Computed values

Formula, Space group, Case, Method, Remark, Result
α-alumina, No. 167, "As_O center, charge -1, no free-carrier scattering, 1e20 defects/cm³, averaged over directions", PBEsol (partly with r2SCAN force constants) + T-matrix and Boltzmann transport, the same calculation in r2SCAN missed its lab check on dopants that give free carriers; the defect's scattering is probably a little low, lattice thermal conductivity at 300 K with a boundary scattering length of 20 nm 9.41 W/m-K; lattice thermal conductivity at 300 K with a boundary scattering length of 100 nm 13.8 W/m-K; lattice thermal conductivity at 300 K with a boundary scattering length of 1000 nm 19.5 W/m-K
zinc-blende indium phosphide, No. 216, "C_In center, charge +1, no free-carrier scattering, 1e20 defects/cm³", PBEsol (partly with r2SCAN force constants) + T-matrix and Boltzmann transport, the same calculation in r2SCAN missed its lab check on dopants that give free carriers, κ_lat at 300 K with the defects modeled as pure mass disorder 28.8 W/m-K
4H-silicon carbide, -, "Li_Si center, 4H polytype, quasi-cubic (k) Si site, neutral, 3 unpaired electrons, 1e20 defects/cm³, averaged over directions", HSE06 (partly with r2SCAN force constants) + T-matrix and Boltzmann transport, "the same calculation in r2SCAN missed its lab check; leaves out scattering by the defect's spin or reorientation; the change in the bonds probably reaches beyond the atoms calculated; from a small supercell, whose images affect the defect strongly", lattice thermal conductivity at 300 K with a boundary scattering length of 20 nm 23.8 W/m-K; lattice thermal conductivity at 300 K with a boundary scattering length of 100 nm 48.5 W/m-K; lattice thermal conductivity at 300 K with a boundary scattering length of 1000 nm 88.9 W/m-K
zinc-blende GaAs, F-43m, "interstitial H, charge -1, no free-carrier scattering, 1e20 defects/cm³", PBEsol (partly with r2SCAN force constants) + T-matrix and Boltzmann transport, "the same calculation in r2SCAN missed its lab check on dopants that give free carriers; the defect's scattering is probably a little low; from a small supercell, whose images affect the defect strongly", lattice thermal conductivity at 300 K with a boundary scattering length of 20 nm 4.83 W/m-K; lattice thermal conductivity at 300 K with a boundary scattering length of 100 nm 8.60 W/m-K; lattice thermal conductivity at 300 K with a boundary scattering length of 1000 nm 13.7 W/m-K
wurtzite gallium nitride, No. 186, "Zn_Ga center, charge -1, no free-carrier scattering, 1e20 defects/cm³, averaged over directions", HSE06 (partly with r2SCAN force constants) + T-matrix and Boltzmann transport, the same calculation in r2SCAN missed its lab check on dopants that give free carriers, κ_lat at 300 K with the defects modeled as pure mass disorder 237 W/m-K
C, Fd-3m, "Er on C's site, charge -1, no free-carrier scattering, 1e20 defects/cm³", r2SCAN + T-matrix and Boltzmann transport, this method missed its lab check on dopants that give free carriers, lattice thermal conductivity at 300 K with a boundary scattering length of 20 nm 58.8 W/m-K; lattice thermal conductivity at 300 K with a boundary scattering length of 100 nm 148 W/m-K; lattice thermal conductivity at 300 K with a boundary scattering length of 1000 nm 262 W/m-K
cubic boron nitride (BN), No. 216, "W_B center, charge +1, 2 unpaired electrons, no free-carrier scattering", PBEsol (partly with r2SCAN force constants) + T-matrix and Boltzmann transport, "the same calculation in r2SCAN missed its lab check on dopants that give free carriers; the defect's scattering is probably a little low; leaves out scattering by the defect's spin or reorientation; from a small supercell, whose images affect the defect strongly", "lattice thermal conductivity at 300 K for a defect concentration of 1 × 10¹⁷ cm⁻³ 861 W/m-K; κph (T = 300 K, n_def = 1 × 10¹⁸ cm⁻³) 823 W/m-K; lattice heat conductivity for 1 × 10¹⁹ defects per cubic centimeter at 300 K 661 W/m-K; lattice thermal conductivity κL (300 K, 1e20 defects/cm³) 291 W/m-K; lattice thermal conductivity κL (300 K, 1e21 defects/cm³) 58.9 W/m-K"
cubic indium oxide, -, "Cl_O center, charge +1, no free-carrier scattering", PBEsol (partly with r2SCAN force constants) + T-matrix and Boltzmann transport, the same calculation in r2SCAN missed its lab check on dopants that give free carriers; the defect's scattering is probably a little low, "lattice thermal conductivity at 300 K for a defect concentration of 1 × 10¹⁷ cm⁻³ 12.8 W/m-K; κph (T = 300 K, n_def = 1 × 10¹⁸ cm⁻³) 12.8 W/m-K; lattice heat conductivity for 1 × 10¹⁹ defects per cubic centimeter at 300 K 12.6 W/m-K; lattice thermal conductivity κL (300 K, 1e20 defects/cm³) 11.5 W/m-K; lattice thermal conductivity κL (300 K, 1e21 defects/cm³) 7.87 W/m-K"
β-gallium oxide, No. 12, "Li_i center, charge +1, no free-carrier scattering, averaged over directions", PBEsol (partly with r2SCAN force constants) + T-matrix and Boltzmann transport, the same calculation in r2SCAN missed its lab check on dopants that give free carriers; the defect's scattering is probably a little low, "lattice thermal conductivity at 300 K for a defect concentration of 1 × 10¹⁷ cm⁻³ 17.0 W/m-K; κph (T = 300 K, n_def = 1 × 10¹⁸ cm⁻³) 16.9 W/m-K; lattice heat conductivity for 1 × 10¹⁹ defects per cubic centimeter at 300 K 16.7 W/m-K; lattice thermal conductivity κL (300 K, 1e20 defects/cm³) 14.8 W/m-K; lattice thermal conductivity κL (300 K, 1e21 defects/cm³) 9.38 W/m-K"
ZnInGaO4, R3m, "P on Zn's site, ordered model, charge +3, no free-carrier scattering, 1e20 defects/cm³, averaged over directions", PBEsol (partly with r2SCAN force constants) + T-matrix and Boltzmann transport, "the same calculation in r2SCAN missed its lab check on dopants that give free carriers; the defect's scattering is probably a little low; the real, disordered material conducts heat much less well", lattice thermal conductivity at 300 K with a boundary scattering length of 20 nm 4.11 W/m-K; lattice thermal conductivity at 300 K with a boundary scattering length of 100 nm 6.48 W/m-K; lattice thermal conductivity at 300 K with a boundary scattering length of 1000 nm 10.8 W/m-K
B1 magnesium oxide, -, "H_i center, charge -1, no free-carrier scattering", HSE06 (partly with r2SCAN force constants) + T-matrix and Boltzmann transport, the same calculation in r2SCAN missed its lab check on dopants that give free carriers; the defect's scattering is probably a little low, "lattice thermal conductivity at 300 K for a defect concentration of 1 × 10¹⁷ cm⁻³ 54.8 W/m-K; κph (T = 300 K, n_def = 1 × 10¹⁸ cm⁻³) 54.6 W/m-K; lattice heat conductivity for 1 × 10¹⁹ defects per cubic centimeter at 300 K 52.7 W/m-K; lattice thermal conductivity κL (300 K, 1e20 defects/cm³) 41.3 W/m-K; lattice thermal conductivity κL (300 K, 1e21 defects/cm³) 19.8 W/m-K"
wurtzite zinc oxide, No. 186, "Al_Zn center, charge +1, no free-carrier scattering, 1e20 defects/cm³, averaged over directions", r2SCAN + T-matrix and Boltzmann transport, this method missed its lab check on dopants that give free carriers; the defect's scattering is probably a little low, lattice thermal conductivity at 300 K with a boundary scattering length of 20 nm 9.76 W/m-K; lattice thermal conductivity at 300 K with a boundary scattering length of 100 nm 18.5 W/m-K; lattice thermal conductivity at 300 K with a boundary scattering length of 1000 nm 29.8 W/m-K
wurtzite aluminum nitride, -, "Zr_Al center, charge +1, no free-carrier scattering, 1e20 defects/cm³", HSE06 (partly with r2SCAN force constants) + T-matrix and Boltzmann transport, the same calculation in r2SCAN missed its lab check on dopants that give free carriers; the defect's scattering is probably a little low, 300 K lattice thermal conductivity k⊥c 141 W/m-K; phonon thermal conductivity parallel to the c-axis at T = 300 K 138 W/m-K